First-principles data

compound, symmetry, case, method, remark, result
Mo2 P4 Ta1 W1, P3m1, "(11-20) slab, 6.4-Å-thick slab", vdW-DF3-opt1, doubtful: it includes the strain energy of another functional's geometry, E_surf 2.69 J/m2
TiCu7Al5, C2, "Si substituting for Al (next to 6 Cu), 1 in 10", r2SCAN, -, substitutional energy 0.22 eV
TiV2MoO10, P4, "neutral O vacancy (next to 1 Mo and 1 V), 28-atom cell", r2SCAN, -, calculated width of the largest electronic gap close to E_F 1.226 eV; calculated energy gap between occupied and unoccupied states 0.067 eV
Zr2WTi2C5, R3m, "neutral W vacancy, 40-atom cell", r2SCAN+SOC, -, density of states N(E) averaged over approximately E_F ± 0.4 eV 0.222 states/eV per atom
ordered In0.5Ga0.5P, R-3m, "neutral indium on the phosphorus site (next to 1 P), 32-atom supercell, referenced to the pure elements", LDA, doubtful: it includes the strain energy of another functional's geometry, E_form 1.19 eV
Mn3 Ni8 Sc1, P3m1, "iron incorporated on the manganese sublattice (next to 3 Mn, 12 Ni and 1 Sc), substituted fraction x = 1/9", PBEsol, -, density of states N(E) averaged over approximately E_F ± 0.4 eV 0.969 states/eV per atom; near-E_F spin polarization -37.93 %; M_tot per cell 42.3 μ_B; largest local spin magnetic moment μ_spin 3.649 μ_B
Ga2 Po1 Se4, I4/m, -, HSE06, -, calculated minimum direct band gap 2.613 eV; m_h* (harmonic average over directions) 0.799 m₀
Nb2 Ni7, C2/m, "(001) slab, 11.7-Å-thick slab", HSE06, doubtful: it includes the strain energy of another functional's geometry, E_surf 2.44 J/m2
Cd2 Mg1 S6 Zn3, P31m, -, MACE-MPA-0 (machine-learned potential), -, cell volume per atom 22.6 A^3/atom
Ba2Cd2Sb3, C2/m, "neutral Cd vacancy (site 2 of 2), 28-atom cell", HSE06, -, calculated width of the largest electronic gap close to E_F 0.478 eV; calculated energy gap between occupied and unoccupied states 0.000 eV
Ba1 Cs2 Hg2 S4, C2/m, -, PET-OMAD-S (machine-learned potential), -, formation energy per atom -1.03 eV per atom
Cl3 Rb1 Sn1, P21/m, -, PBEsol+D3, -, calculated minimum direct band gap 3.082 eV
Ga2 Ge1 Sr2, C2/m, -, vdW-DF-cx, -, density of states N(E) averaged over approximately E_F ± 0.2 eV 0.366 states/eV per atom
Hf2 Nb1 S8 Zr1, P3m1, "phosphorus incorporated on the sulfur sublattice (site 1 of 8), substituted fraction x = 1/24", r2SCAN, doubtful: it includes the strain energy of another functional's geometry, substitutional energy 2.87 eV
Ti3WNi2, P4/mmm, "(110) surface, 8.7 Å film", SOGGA, -, work function φ 4.34 eV
Bi1 La3 O6, R-3, "phosphorus incorporated on the oxygen sublattice (site 2 of 2), substituted fraction x = 1/24", DD-r2SCANH, doubtful, calculated width of the largest electronic gap close to E_F 2.297 eV
C3 Mo4 N5 Ti4, P3m1, -, PBEsol, -, formation energy per atom -0.84 eV per atom
Cd3 K2 P4 Sn1, Cm, -, PET-MAD-S 1.6+D3(BJ) (machine-learned potential), -, K_0 39 GPa
Ca4Mg, I4/m, "neutral Mg vacancy, 25-atom cell, Ca-rich", HSE06, doubtful: it includes the strain energy of another functional's geometry, E_form 0.59 eV
P1 Rh1 Ti1, P31m, "arsenic incorporated on the phosphorus sublattice (next to 6 Rh and 3 Ti), substituted fraction x = 1/9", OFR2, -, substitutional energy 0.84 eV
NaLiInGaS4, C2, -, PBEsol, -, cell volume per atom 23.3 A^3/atom
Ba1 Cu1 Si1, P-6m2, "palladium incorporated on the copper sublattice, substituted fraction x = 1/12", r2SCAN, -, substitutional energy -0.91 eV
Al1 Sc3 Zn8, R3m, -, r2SCAN, -, unit-cell parameter a 5.169 angstrom; c 25.16 angstrom
Cd2HgTe3, Cc, "(010) surface, 6.9 Å film", HISS, -, calculated minimum direct band gap 2.229 eV
Al2 As1 Bi1, I-42d, "(110) slab, 4.3-Å-thick slab", MS0, doubtful: it includes the strain energy of another functional's geometry, E_surf 0.54 J/m2
LiCN4H2O, -, "B substituting for C in a sheet, 1 in 4", HSE06, -, IP 5.57 eV
Cd1 Ga1 Sb1 Se1, R3m, -, PET-OMAD-S (machine-learned potential), without LO-TO splitting, highest optical phonon frequency at Γ 221 cm-1
Al2 Ca1 Cu2, I4/mmm, -, MVS, -, density of states N(E) averaged over approximately E_F ± 0.4 eV 0.436 states/eV per atom
Hf2 Pd6 Ti1 Zr3, Cmmm, -, PET-MAD-S 1.6 (machine-learned potential), -, formation energy per atom -0.59 eV per atom
F4 Hg1 Na2, C2/m, -, HSE06, -, calculated minimum direct band gap 4.470 eV
Au1 In1 Te2, I-42m, "(001) slab, 20.7-Å-thick slab", LDA, -, calculated band gap 1.14 eV
As2 La3 S1, Immm, "(010) slab, 9.0-Å-thick slab", r2SCAN+SOC, -, density of states N(E) averaged over approximately E_F ± 0.2 eV 0.295 states/eV per atom